XeF2 on Ru(0001) bearing a (2×2) quarter layer of O at hcp sites, coverage 0.99 per nm², reacted: split into Xe (on Ru) and 2 × F (on Ru), 2 Xe-F bonds opened by vdW-DF2 → shortest bond length between an F atom of the adsorbate and an Ru atom of the surface 1.98 Å